Simulation summary

| crystal | space group | system | theory | remark | result |
|---|---|---|---|---|---|
| rearranged form of amorphous SiO2 with OH | - | recoil ejection of O from the surface, kick along the outward normal to the O atom, which has 2 O-Si bonds to the surface and lies 1.59 Å below the highest atom, 1.45 nm² cell at 0 K, one trajectory after a recoil of 12.58 eV | r2SCAN molecular dynamics | a learned potential made the glass | restoring force on the oxygen atom at t = 56.79 fs 0.29 eV/Å; restoring force on the oxygen atom at t = 68.79 fs 0.06 eV/Å; restoring force on the oxygen atom at t = 82.29 fs 0.03 eV/Å; restoring force on the oxygen atom at t = 94.29 fs 0.04 eV/Å |
| gas-phase ion-pair formation e⁻ + pyrazine → C4H3N2⁺ (SMILES [c]1cnccn1) + H⁻ + e⁻ | - | - | B2GP-PLYP-D3(BJ)//ωB97X-D3(BJ) | not checked against measurements | thermochemical threshold at 0 K 11.94 eV |
| low-density a-InGaZnO$_{4}$ (ρ = 5.53 g/cm³) | - | Ga atom (bonded to 4 O; 3.26 Å from the defect) at an O vacancy (charge +2; the missing O was bonded to 1 In and 3 Zn; nearest metals Zn at 2.1 Å, In at 2.2 Å, Zn at 2.7 Å, Zn at 2.8 Å and Ga at 3.3 Å) | r²SCAN | such values missed their lab check; a learned potential made the glass | ⁷¹Ga quadrupole coupling C_Q (eQV_zz/h) -7.9 MHz; asymmetry parameter η of the electric field gradient tensor 0.29 |
| bare Si(100), with buckled dimers (p(2×2)) | - | Cl atom (in AlCl2; bonded to Al; one of 2 alike) of reacted AlMeCl2 (split into AlCl2 (on Si) and CH3 (on Si)), coverage 0.85 per nm² | PBEsol ΔSCF on r2SCAN+rVV10 geometries | not checked against measurements; other products may be lower | core-level Cl 2p3/2 binding-energy shift (relative to Cl bonded to Al in gaseous AlMeCl2) -1.43 eV |
| Si dangling bond back-bonded to three O atoms near the Si(001)/SiO$_{2}$ interface, model 2 | - | 2.6 Å into the amorphous SiO2 from interface 1, total charge +1, reaction: Si-H + H on an anion → bare Si + H2 | r²SCAN | one path at one site in one model; the reactants have a lower arrangement; the same calculation in HSE06 missed its lab check | energy barrier from the initial state to the transition state 0.95 eV; energy of reaction (final minus initial state) 0.72 eV |
| gaseous BaF2 | - | name: barium difluoride | binary-encounter-Bethe (BEB) theory on Hartree-Fock orbitals with an ωB97M-V threshold | not checked against measurements; too low, as an outer core shell is left out | 12 eV total electron ionisation (EI) cross-section 0.156 Å²; 15 eV total electron ionisation (EI) cross-section 0.840 Å²; 20 eV total electron ionisation (EI) cross-section 2.12 Å²; 30 eV total electron ionisation (EI) cross-section 3.80 Å²; 50 eV total electron ionisation (EI) cross-section 5.30 Å²; 70 eV total electron ionisation (EI) cross-section 5.81 Å² |
| Ag | Fm-3m | substitutional Si (Ag site) at the 1/2⟨110⟩ dislocation of edge character, 1/2⟨110⟩(111) slip system, dislocation line along ⟨112⟩, one defect every 9.9 Å along the dislocation | RPBE on PBEsol geometries | the same calculation in r2SCAN missed its lab check | dislocation binding energy E$_{b}$ (E$_{b}$ > 0 means attraction) 0.24 eV |
| gas-phase DEA reaction SiH(NH$_{2}$) + e⁻ → Si(NH$_{2}$) + H⁻ | - | - | CCSD(T)//ωB97X-D3(BJ) | not checked against measurements | thermochemical threshold at 0 K 2.48 eV |
| polar o-ZrO$_{2}$ with 3.12% of the cations replaced by Zn and 1.56% of the O sites left vacant as compensation | - | stress-free, Zr$_{31}$ZnO$_{63}$ SQS supercell, one configuration | PBEsol | - | mean static dielectric constant at fixed strain 26.4; static relative permittivity ε$_{r}$ along the long axis a at constant strain 22.3; b-axis static k value at fixed strain 28.3; static dielectric constant along the polar c axis at fixed strain 28.5 |
| SiMe3Cl adsorbed on Si0.5Ge0.5(100)-(2×1), with one Cl on each dimer atom | - | molecularly adsorbed at 0.82 per nm² | r2SCAN+rVV10 | not checked against measurements; one random arrangement of the alloy | E$_{ads}$ (negative for stable adsorption) -0.31 eV |
| CH$_{3}$CO(ads) → CH$_{3}$C(ads) + O(ads) on the Mo(111) surface | - | - | r2SCAN+rVV10//rev-vdW-DF2 | the same calculation in rev-vdW-DF2 missed its lab check | activation energy (E$_{a}$) relative to the adsorbed reactant state 0.39 eV |
| amorphous In-Ga-Zn oxide (In:Ga:Zn = 2:1:1) | - | O atom (neighbours Zn at 1.82 Å (which has 3 O), In at 2.11 Å (6 O), In at 2.21 Å (5 O), In at 2.36 Å (5 O); 2.58 Å from the defect) at an O vacancy holding two H (charge 0; as two H on metals; the missing O was bonded to 3 In and 1 Zn; nearest metals In at 2.0 Å, In at 2.2 Å, In at 2.3 Å, Zn at 3.1 Å and Ga at 3.6 Å) | r²SCAN | such values missed their lab check; a learned potential made the glass; the sign means little, as η is near 1 | oxygen-17 quadrupolar coupling C_Q 1.51 MHz; asymmetry parameter η of the electric field gradient tensor 0.88 |
| gas-phase reaction WCl5 + HOSiH2OSiH2OH → W(OSiH2OSiH2OH)Cl4 + HCl | - | second reactant: a molecular model of a pair of neighbouring silanols; surface modeled: silica | ωB97X-D3(BJ) | the new group bends back onto the metal, which a surface may not allow | ΔS of reaction at 1 bar and 298 K -61.4 J/(mol K); ZPE correction to ΔH$_{rxn}$ -5.2 kJ/mol |
| TiSi2 | Fddd | interstitial Mg | RPBE on r2SCAN geometries | not checked against measurements; a lower, disordered structure isn't counted; it pushes an atom of Si off its site | impurity formation energy of Mg with μ_Mg = E$_{bulk}$(Mg) 3.68 eV |
| wurtzite Al$_{0.67}$Sc$_{0.33}$N containing 16.7 at.% boron relative to total cations | - | (0001)-oriented film at 0% biaxial strain, single Al$_{24}$Sc$_{16}$B$_{8}$N$_{48}$ special quasirandom structure, monodomain | r²SCAN | not checked against measurements | elastic constant C$_{11}$ 289 GPa; elastic constant C$_{12}$ 150 GPa; elastic constant C$_{13}$ 121 GPa; elastic constant C$_{33}$ 207 GPa; elastic constant C$_{44}$ 96 GPa |
| the reaction Ni(iPr-dad)2(g) + 3 Al(CH3)3(g) → NiAl3(s) + 6 CH3CCH(g) + 3/2 C2H2(g) + 4 HCN(g) + 14 H2(g) | - | iPr-dad: 1,4-diisopropyl-1,4-diazabutadiene | r2SCAN+rVV10//rev-vdW-DF2 | this method missed its lab check, putting depositions too far uphill | ZPE-uncorrected reaction energy (electronic energies only) 27.52 eV; Gibbs free energy of reaction at 200 °C and 1 bar partial pressure of each gas 10.17 eV; Gibbs free energy of reaction at 300 °C and 1 bar partial pressure of each gas 7.25 eV; Gibbs free energy of reaction at 400 °C and 1 bar partial pressure of each gas 4.32 eV |
| Ag grain-boundary diffusion in fcc Cu along the Σ5 (210)[001] symmetric tilt boundary | - | - | RPBE | the same calculation in r2SCAN missed its lab check | E$_{m}$ of the substitutional Ag–Cu vacancy pair along [001] 0.95 eV; E$_{m}$ of the substitutional Ag–Cu vacancy pair along [1-20] 0.95 eV; diffusion barrier of the Ag interstitial or interstitialcy along [001] 1.14 eV; diffusion barrier of the Ag interstitial or interstitialcy along [1-20] 1.23 eV |
| amorphous SiOₓ with x = 1.75 (modelled as Si40O70) | - | reaction Si-Si + H2O → Si-OH + H-Si of one molecule with one Si-Si bond, at one 2.32 Å bond picked for a low transition state and as typical, with the attacked Si bonded to 3 O and 1 Si, and the leaving Si to 3 O and 1 Si at angles of 103°, 111° and 119° to the bond | rev-vdW-DF2 on r2SCAN+rVV10 geometries | the same calculation in r2SCAN+rVV10 missed its lab check on reaction energies; the glass is a bond-switching model; other bonds change too | overall reaction energy from the free gas molecule and guest-free glass to the product (negative if downhill) -0.26 eV |
| In-Ga-O in the amorphous phase (In:Ga at. ratio 1:5) | - | O atom (bonded to 1 In and 2 Ga; 3.80 Å from the defect) at an O vacancy holding one H (charge -1; as H on metal; the missing O was bonded to 1 In and 3 Ga; nearest metals Ga at 1.5 Å, Ga at 2.1 Å, Ga at 2.1 Å, In at 2.3 Å and In at 3.5 Å) | r²SCAN | not checked against measurements; a learned potential made the glass; metals trap two of the electrons, and in HSE06 such forms are almost never as stable as charge +1; without the cell's charged background, about 0.2 eV higher per unit of positive charge; with the core hole its sign may differ | initial-state O 1s core-level shift (CLS) from the mean O binding energy in the defect-free film 0.46 eV; O 1s BE shift (initial state only, same atom, defective minus pristine) -0.16 eV |
| rock-salt Al$_{0.67}$Sc$_{0.33}$N doped with 8.33 at.% Lu (cation basis) | - | stress-free, Al$_{28}$Sc$_{16}$Lu$_{4}$N$_{48}$ SQS supercell, one configuration | HSE06 on r2SCAN+rVV10 geometries | the same calculation in r2SCAN+rVV10 missed its lab check | relative energy with respect to the wurtzite phase 114.3 meV per formula unit |
| monolayer penta-PdSe$_{2}$ (free-standing) containing Ru_Pd | - | - | HSE06 | a hybrid suits the metal reservoir poorly; not checked against measurements | formation energy when neutral (from hcp Ru and fcc Pd) 1.49 eV |
| rutile cell of 16 TiO$_{2}$ formula units with 2 Ti replaced with Al and 1 O atom removed | - | lowest arrangement found, (110) film strained 50% of the way to the lattice of SnO2, space group Cm | PBEsol | not checked against measurements; the rutile cell can't hold a distortion that may lower it; for one orientation of the dopants | energy of the strained cell relative to the stress-free cell 96.1 meV per formula unit; mean in-plane stress (positive for tension) 12.0 GPa; basal-parameter misfit strain imposed on the film plane (+ tensile, − compressive) 2.06 %; ε$_{in}$-plane imposed through lattice constant c (tensile strain positive) 4.75 % |
| a-In–Ga–Zn–O with cation ratio In:Ga:Zn = 2:1:3 | - | O atom (bonded to 1 In, 1 Ga and 1 Zn at 1.86 to 2.17 Å), defect-free, melt-quenched sample 1 | r2SCAN with semicore states | such values missed their lab check; a learned potential made the glass | oxygen-17 quadrupolar coupling C_Q 2.87 MHz |
| AlH(N(CH$_{3}$)$_{3}$)* decomposition to AlH* and N(CH$_{3}$)$_{3}$* on the aluminum-terminated (100) surface of RuAl | - | - | harmonic transition-state theory on RPBE//rev-vdW-DF2 | no saddle was found on the path | base-10 logarithm of the forward reaction rate constant in s⁻¹ at 200 °C 12.4; base-10 logarithm of the forward reaction rate constant in s⁻¹ at 300 °C 12.8; base-10 logarithm of the forward reaction rate constant in s⁻¹ at 400 °C 13.1; 300 °C reverse rate constant per site at unit coverages, log10(k/s⁻¹) 10.9 |